The (112) surface plane of SnGa2ZnRu4 (#123) was studied in r2SCAN (remark: on (112), next to Ru), where its r2SCAN H2O(g) dissociative chemisorption barrier equals 0.38 eV, its r2SCAN H2O* dissociation barrier equals 0.85 eV and its ETS for H2O dissociation in r2SCAN equals 0.38 eV. Within r2SCAN, the (10-11) surface plane of WP (#187) (remark: on the W side of (10−11), with the saddle 0.13 eV below the gas) is found to have a r2SCAN H2O(g) dissociative chemisorption barrier of 0.00 eV. The (0001) surface plane of AuNb2TaC2S (#160) was studied in r2SCAN (remark: on the Au side of (0001), next to Au), where its r2SCAN H2O(g) dissociative chemisorption barrier equals 1.40 eV, its r2SCAN H2O* dissociation barrier equals 1.67 eV, its ETS for H2O dissociation in r2SCAN equals 1.40 eV and its DFT-r2SCAN energy of side-by-side H2O dissociation products equals 0.94 eV. Within r2SCAN, the (0001) surface plane of PtIrRh (#164) (remark: on (0001), next to Pt) is found to have a r2SCAN H2O(g) dissociative chemisorption barrier of 0.94 eV, a r2SCAN H2O* dissociation barrier of 1.20 eV, an ETS for H2O dissociation in r2SCAN of 0.94 eV and a DFT-r2SCAN energy of side-by-side H2O dissociation products of 0.75 eV. Within r2SCAN, the (001) surface plane of Ti2MgN2 (#129) (remark: on (001), nearest to Mg) is found to have a r2SCAN H2O(g) dissociative chemisorption barrier of 0.01 eV, a r2SCAN H2O* dissociation barrier of 0.48 eV and an ETS for H2O dissociation in r2SCAN of 0.01 eV. Within r2SCAN, the (10-2) surface plane of AlPt9 (#2) (remark: on (10−2), with the saddle 0.31 eV below the gas) is found to have a r2SCAN H2O(g) dissociative chemisorption barrier of 0.00 eV. Within r2SCAN, the (001) surface plane of GaMo2Ta2B4 (#71) (remark: on (001), next to Mo) is found to have a r2SCAN H2O(g) dissociative chemisorption barrier of 0.06 eV, a r2SCAN H2O* dissociation barrier of 0.74 eV and an ETS for H2O dissociation in r2SCAN of 0.06 eV. Within r2SCAN, the (111) surface plane of Ni3Si (#221) (remark: on (111), next to Ni) is found to have a r2SCAN H2O(g) dissociative chemisorption barrier of 0.35 eV, a r2SCAN H2O* dissociation barrier of 0.80 eV, an ETS for H2O dissociation in r2SCAN of 0.35 eV and a DFT-r2SCAN energy of side-by-side H2O dissociation products of -0.84 eV. The (0001) surface plane of Pb2Hf3C2 (#164) was studied in r2SCAN (remark: on (0001), next to Pb), where its r2SCAN H2O(g) dissociative chemisorption barrier equals 1.72 eV, its r2SCAN H2O* dissociation barrier equals 1.82 eV, its ETS for H2O dissociation in r2SCAN equals 1.72 eV and its DFT-r2SCAN energy of side-by-side H2O dissociation products equals 1.38 eV. The (0001) surface plane of Au2TaTi2N2 (#194) was studied in r2SCAN (remark: on (0001), next to Au), where its r2SCAN H2O(g) dissociative chemisorption barrier equals 1.50 eV, its r2SCAN H2O* dissociation barrier equals 1.77 eV, its ETS for H2O dissociation in r2SCAN equals 1.50 eV and its DFT-r2SCAN energy of side-by-side H2O dissociation products equals 1.11 eV. Within r2SCAN, the (001) surface plane of Ni3YGe3 (#129) (remark: on (001), O next to Ge, H to Ni) is found to have a r2SCAN H2O(g) dissociative chemisorption barrier of 0.88 eV, a r2SCAN H2O* dissociation barrier of 1.02 eV, an ETS for H2O dissociation in r2SCAN of 0.88 eV and a DFT-r2SCAN energy of side-by-side H2O dissociation products of 0.00 eV. Within r2SCAN, the (010) surface plane of GaNi4N (#65) (remark: on (010), O next to Ni, H to N) is found to have a r2SCAN H2O(g) dissociative chemisorption barrier of 0.66 eV, a r2SCAN H2O* dissociation barrier of 0.87 eV, an ETS for H2O dissociation in r2SCAN of 0.66 eV and a DFT-r2SCAN energy of side-by-side H2O dissociation products of 0.47 eV. The (0001) surface of Zr5N6 (R-3m) was studied in r2SCAN (remark: on (0001), O next to Zr, H to N), where its r2SCAN H2O(g) dissociative chemisorption barrier equals 0.27 eV, its r2SCAN H2O* dissociation barrier equals 0.67 eV and its ETS for H2O dissociation in r2SCAN equals 0.27 eV. Within r2SCAN, the (001) surface plane of Al2Au6Hf7N5 (#8) (remark: on the second side of (001), next to Au) is found to have a r2SCAN H2O(g) dissociative chemisorption barrier of 1.37 eV, a r2SCAN H2O* dissociation barrier of 1.66 eV and an ETS for H2O dissociation in r2SCAN of 1.37 eV. The (12-31) surface plane of Ni3Fe9Nb2P7 (#174) was studied in r2SCAN (remark: on the FeP2 side of (12−31), with the saddle 0.38 eV below the gas), where its r2SCAN H2O(g) dissociative chemisorption barrier equals 0.00 eV. The (001) surface of Nb9Rh26Pd9 (Cm) was studied in r2SCAN (remark: on the first side of (001), next to Pd), where its r2SCAN H2O(g) dissociative chemisorption barrier equals 0.90 eV, its r2SCAN H2O* dissociation barrier equals 1.28 eV, its ETS for H2O dissociation in r2SCAN equals 0.9 eV and its DFT-r2SCAN energy of side-by-side H2O dissociation products equals 0.23 eV. Within r2SCAN, the (0001) surface of Nb2CBi (P-3m1) (remark: on (0001), next to Bi) is found to have a r2SCAN H2O(g) dissociative chemisorption barrier of 2.89 eV, a r2SCAN H2O* dissociation barrier of 3.00 eV, an ETS for H2O dissociation in r2SCAN of 2.89 eV and a DFT-r2SCAN energy of side-by-side H2O dissociation products of 1.87 eV. Within r2SCAN, the (001) surface plane of W3Ge (#129) (remark: on (001), next to Ge) is found to have a r2SCAN H2O(g) dissociative chemisorption barrier of 0.65 eV, a r2SCAN H2O* dissociation barrier of 0.80 eV, an ETS for H2O dissociation in r2SCAN of 0.65 eV and a DFT-r2SCAN energy of side-by-side H2O dissociation products of -0.30 eV. Within r2SCAN, the (0001) surface plane of Au2Ta3C2 (#164) (remark: on (0001), next to Au) is found to have a r2SCAN H2O(g) dissociative chemisorption barrier of 1.25 eV, a r2SCAN H2O* dissociation barrier of 1.55 eV, an ETS for H2O dissociation in r2SCAN of 1.25 eV and a DFT-r2SCAN energy of side-by-side H2O dissociation products of 0.73 eV. The (100) surface plane of Co5FeGe2 (#123) was studied in r2SCAN (remark: on the FeCo2Ge side of (100), O next to Fe, H to Co and Fe), where its r2SCAN H2O(g) dissociative chemisorption barrier equals 0.19 eV, its r2SCAN H2O* dissociation barrier equals 0.66 eV and its ETS for H2O dissociation in r2SCAN equals 0.19 eV. Within r2SCAN, the (001) surface of TiMo2Au (P42/mmc) (remark: on (001), with the saddle 0.79 eV below the gas) is found to have a r2SCAN H2O(g) dissociative chemisorption barrier of 0.00 eV. Within r2SCAN, the (001) surface plane of AlW3 (#129) (remark: on (001), with the saddle 0.06 eV below the gas) is found to have a r2SCAN H2O(g) dissociative chemisorption barrier of 0.00 eV. Within r2SCAN, the (110) surface plane of half-Heusler CuMgSb (#216) (remark: on (110), with the saddle 0.24 eV below the gas) is found to have a r2SCAN H2O(g) dissociative chemisorption barrier of 0.00 eV. Within r2SCAN, the (0001) surface plane of Sn4Ti3Hf2N3 (#160) (remark: on the second side of (0001), next to Sn) is found to have a r2SCAN H2O(g) dissociative chemisorption barrier of 1.00 eV, a r2SCAN H2O* dissociation barrier of 1.10 eV, an ETS for H2O dissociation in r2SCAN of 1.00 eV and a DFT-r2SCAN energy of side-by-side H2O dissociation products of 0.37 eV.